According to optB88-vdW, In3Ga2N4As in R3m (+2.25% uniaxial strain along [0001], other dimensions held) has an average DOS within approximately ±0.2 eV of the Fermi level of 0.040 states/eV per atom.

According to HISS, AlCuRh$_2$ in P4/mmm has an average DOS within approximately ±0.2 eV of the Fermi level of 0.473 states/eV per atom and an average v$_F$ of 5.383 10⁵ m/s.

At the SG4 level, RhMo$_3$ in Immm shows an average DOS within approximately ±0.2 eV of the Fermi level of 0.986 states/eV per atom and an average v$_F$ of 3.668 10⁵ m/s.

At the HSE level, PbGe in P63mc shows an average DOS within approximately ±0.2 eV of the Fermi level of 0.062 states/eV per atom.

At the WC level, Ta2NbAu in P4/mmm shows an average DOS within approximately ±0.2 eV of the Fermi level of 0.893 states/eV per atom and an average v$_F$ of 3.820 10⁵ m/s.

According to rVV10, trigonal MoHfSe₂Te₂ in P3m1 has an average DOS within approximately ±0.2 eV of the Fermi level of 0.381 states/eV per atom, a G$_{VRH}$ of 21.20 GPa, a Hill-averaged Young's modulus of 52.80 GPa, an elastic modulus C$_{11}$ of 87.10 GPa, an elastic modulus C$_{12}$ of 17.14 GPa and an elastic modulus C$_{13}$ of 18.74 GPa.

At the v2-sregTM level, InSc$_4$N$_2$S in P$\bar{6}$m2 shows an average DOS within approximately ±0.2 eV of the Fermi level of 0.441 states/eV per atom.

At the HSE level, rocksalt HfC shows an average DOS within approximately ±0.2 eV of the Fermi level of 0.091 states/eV per atom.

At the TASK level, RhNa$_2$ in Fm$\bar{3}$m (P = 3 GPa) (remark: doubtful: the run may have ended in a false, metastable or unconverged electronic or spin state) shows an average DOS within approximately ±0.2 eV of the Fermi level of 1.332 states/eV per atom, an average v$_F$ of 1.756 10⁵ m/s and a largest local magnetic moment (spin contribution) of 0.006 μB.

At the HSE level, RuHfK$_2$O$_6$ in Fm$\bar{3}$m (remark: doubtful: the cells may be in different spin or electronic states, so their differences needn't come from the stated change) shows an average DOS within approximately ±0.2 eV of the Fermi level of 0.270 states/eV per atom.

At the r²SCAN level, FeB-type MnB shows an average DOS within approximately ±0.2 eV of the Fermi level of 0.213 states/eV per atom, a spin polarization P close to the Fermi level of -21.42 % and a largest local magnetic moment (spin contribution) of 2.226 μB.

According to GGA-PBEsol, ordered ZnS$_{0.2}$Se$_{0.8}$ in I4/mmm has an average DOS within approximately ±0.2 eV of the Fermi level of 0.319 states/eV per atom.